Simulation summary

When the (001) surface of SrMgGe3 (Cmcm) (8.1 Å film) is calculated with r2SCAN, the mean distance to the nearest neighbour is 2.709 Å, the distance between the film's outermost nuclei is 6.419 Å and the shortest distance between two atoms is 2.429 Å.

We ran r2SCAN on the (100) surface of La2NBi (P4/nmm) (9.5 Å film) and found that its mean distance to the nearest neighbour is 2.530 Å, its distance between the film's outermost nuclei is 7.495 Å and its shortest distance between two atoms is 2.194 Å.

We ran r2SCAN on the monoclinic V5Mo2 (100) surface (C2/m) (4.5 Å thick) and found that its mean distance to the nearest neighbour is 2.350 Å, its distance between the film's outermost nuclei is 3.371 Å and its shortest distance between two atoms is 2.285 Å.

We ran r2SCAN on the orthorhombic Zr2AuC (001) surface (Cmcm) (4.7 Å thick) and found that its mean distance to the nearest neighbour is 2.413 Å, its distance between the film's outermost nuclei is 2.793 Å and its shortest distance between two atoms is 2.265 Å.

When the monoclinic BaPdIn (010) surface (C2/m) (9.5 Å thick) is calculated with r2SCAN, the mean distance to the nearest neighbour is 2.815 Å, the distance between the film's outermost nuclei is 7.230 Å and the shortest distance between two atoms is 2.637 Å.

When the hexagonal NiZn2Al6 (10-10) surface (P-62m) (11.9 Å thick) is calculated with r2SCAN, the mean distance to the nearest neighbour is 2.509 Å, the distance between the film's outermost nuclei is 10.30 Å and the shortest distance between two atoms is 2.418 Å.

When the cubic Ba2Au (110) surface (Fd-3m) (11.6 Å thick) is calculated with r2SCAN, the mean distance to the nearest neighbour is 3.214 Å, the distance between the film's outermost nuclei is 9.245 Å and the shortest distance between two atoms is 3.186 Å.

We ran PBEsol on a (101)-oriented film of Mg2Y3Sc (approximately 14 Å in thickness, {301}-oriented in the parent tetragonal frame, indium in place of the outermost magnesium) and found that its mean distance to the nearest neighbour is 3.220 Å, its height between the outermost atoms is 12.43 Å and its distance from a replaced site to the nearest atom of the rest of the film is 3.153 Å.